Calculated properties

formula & symmetry & method & result \\
\hline
Sc$_4$CSe$_3$ & Cmmm, orthorhombic & r2SCAN meta-GGA & shortest Sc–C distance 2.31 angstrom; shortest Sc–Se distance 2.66 angstrom \\
Cs$_2$CuH$_4$F$_{10}$ & P2$_1$/c, monoclinic & r2SCAN meta-GGA & shortest H–F distance 0.96 angstrom; shortest Cu–F distance 1.75 angstrom; shortest Cs–F distance 3.05 angstrom \\
LaCo$_2$PaO$_6$ & R$\bar{3}$, rhombohedral & r2SCAN+U & shortest Co–O distance 2.05 angstrom; shortest Pa–O distance 2.19 angstrom; shortest La–O distance 2.44 angstrom \\
LaYCuAg & P4mm, tetragonal & r2SCAN meta-GGA & shortest Y–Cu distance 2.97 angstrom; shortest Y–Ag distance 3.09 angstrom; shortest La–Cu distance 3.21 angstrom \\
Mg2Ag3Au4 & C2/m & r2SCAN meta-GGA & shortest Mg–Au distance 2.85 angstrom; Ag–Ag nearest-neighbor distance 2.86 angstrom; shortest Ag–Au distance 2.87 angstrom \\
BaPd$_2$Se$_4$ & P2$_1$/m, monoclinic & r2SCAN+rVV10 & Se–Se nearest-neighbor distance 2.41 angstrom; shortest Pd–Se distance 2.45 angstrom; shortest Ba–Se distance 3.27 angstrom \\
CaSe & R3m & r2SCAN+rVV10 & shortest Ca–Se distance 2.93 angstrom \\
Sc$_3$PdPt$_2$ & P4/mmm, tetragonal & r2SCAN meta-GGA & shortest Sc–Pt distance 2.83 angstrom; shortest Sc–Pd distance 2.86 angstrom \\
Ti$_4$Fe$_2$As$_3$ & Amm2, orthorhombic & r2SCAN meta-GGA & shortest Fe–As distance 2.40 angstrom; shortest Ti–As distance 2.48 angstrom \\
C$_{20}$H$_{14}$CdN$_{16}$S$_2$ & P$\bar{1}$, triclinic & r2SCAN+rVV10 & shortest C–H distance 1.07 angstrom; shortest C–N distance 1.18 angstrom; shortest C–S distance 1.62 angstrom; shortest Cd–N distance 2.29 angstrom \\
Y$_6$CrGe$_2$S$_{14}$ & P1, triclinic & r2SCAN meta-GGA & shortest Ge–S distance 2.19 angstrom; shortest Cr–S distance 2.46 angstrom; shortest Y–S distance 2.68 angstrom \\
KTlTe$_5$ & Cm, monoclinic & r2SCAN+rVV10 & Te–Te nearest-neighbor distance 2.81 angstrom; shortest Tl–Te distance 3.45 angstrom; shortest K–Te distance 3.57 angstrom \\
Y5Si3N9 & Cmce & r2SCAN meta-GGA & shortest Si–N distance 1.69 angstrom; shortest Y–N distance 2.22 angstrom \\
Zr$_4$Ta$_2$Ge$_3$C$_3$ & C2/c, monoclinic & r2SCAN meta-GGA & shortest Ta–C distance 2.18 angstrom; shortest Zr–C distance 2.31 angstrom; shortest Ta–Ge distance 2.77 angstrom \\
Ba$_{21}$Al$_{40}$ & P31m, trigonal & r2SCAN meta-GGA & Al–Al nearest-neighbor distance 2.64 angstrom; shortest Ba–Al distance 3.48 angstrom \\
Fe2IrCl8 & Cm & r2SCAN+U+rVV10 & shortest Fe–Cl distance 2.15 angstrom; shortest Ir–Cl distance 2.33 angstrom \\